DFT results

formula & space group & system & functional & remark & workfunction [eV] \\
\hline
CrRh5 & Cmmm, No. 65 & (010) surface plane, slab thickness = 11.2 Å & r2SCAN+rVV10 & - & 5.01 \\
Sc2Mn3Ge & P63/mmc, No. 194 & (10-10) surface plane, slab thickness = 12.7 Å & hybrid DFT (HSE06) & doubtful & 3.30 \\
Ba5CaMg4 & P4/mmm & (101) surface, 4.2 Å film & hybrid DFT (HSE06) & - & 2.61 \\
Pt3Zn2 & - & film, in (0001) orientation,, thickness ≈ 11 Å, indexed as {111} in the underlying cubic cell, Ir substituted for the outermost Pt & sX-LDA & doubtful & 5.89 \\
TaCoNi & I4mm, No. 107 & (100) surface plane, slab thickness = 4.7 Å & DFT (r2SCAN) & - & 4.21 \\
SrMgPd & Pnma, No. 62 & (100) surface plane, slab thickness = 7.5 Å & optB88-vdW & - & 3.81 \\
AuCuZn2 & Pmmn & (100) surface, 8.8 Å film & DFT (r2SCAN) & - & 4.76 \\
Ti4TaRu5 & P4/mmm, No. 123 & (110) surface plane, slab thickness = 8.7 Å & vdW-DF-cx & - & 4.68 \\
ScPd4Au3 & I4/mmm, No. 139 & (100) surface plane, slab thickness = 8.2 Å & DFT (r2SCAN) & - & 4.75 \\
TiGe & - & (001) film, about 9 Å thick, with Zr for the outermost Ti & MS1 & - & 3.44 \\
HfPd2Si2 & I4/mmm, No. 139 & (100) surface plane, slab thickness = 7.8 Å & DFT (r2SCAN) & - & 4.70 \\
NbIrIn & P-62m, No. 189 & (10-10) surface plane, slab thickness = 6.7 Å & DFT (LDA) & - & 4.36 \\
BaAu2GaAl & I-4m2 & (100) surface, 6.7 Å film & WC & - & 3.27 \\
AgAl & Fd-3m, No. 227 & (001) surface plane, slab thickness = 10.0 Å & MS-PBEl & - & 4.33 \\
YGeS & P4/nmm & (101) surface, 10.3 Å film & hybrid DFT (HSE06) & doubtful & 4.27 \\
ZrSeHI & R3m, No. 160 & two-dimensional (2D) nanosheet, 3L & r2SCAN+D3(BJ) & doubtful & 2.69 \\
MoPt5 & P-62m, No. 189 & (10-10) surface plane, slab thickness = 4.1 Å & r2SCAN+SOC & - & 5.47 \\
Mg3Y2Au4 & P-3m1, No. 164 & (11-20) surface plane, slab thickness = 9.5 Å & optB88-vdW & - & 3.36 \\
Ca4PtAu & P4/mmm, No. 123 & (101) surface plane, slab thickness = 16.2 Å & mBEEF & - & 2.76 \\
MoCu5 & P4/mmm, No. 123 & (110) surface plane, slab thickness = 5.4 Å & HSE12s & - & 4.26 \\
platinum monoboride & I4/mmm, No. 139 & (100) surface plane, slab thickness = 3.8 Å & r2SCAN+D3(BJ)-ATM+SOC & - & 5.12 \\
ScNi2Zn & P4/mmm, No. 123 & (110) surface plane, slab thickness = 11.0 Å & TM & - & 4.18 \\
NiAg2Zn5 & I4/mmm, No. 139 & (100) surface plane, slab thickness = 8.0 Å & GAM & - & 4.00 \\
IrCuZnGa & I-4m2, No. 119 & (100) surface plane, slab thickness = 7.6 Å & hybrid DFT (HSE06) & - & 4.40 \\